## MgRuGa (space group Pmmm, #47), (100) biaxial strain, ε = +2.4%
MACE-MPA-0 (machine-learned potential) results
volume: 19.1 Å³ per atom